DFT results

A (110) film of AlP (about 8 Å thick, with Sb for the outermost P) was studied in revPBE, where its calculated energy gap equals 0.2 eV.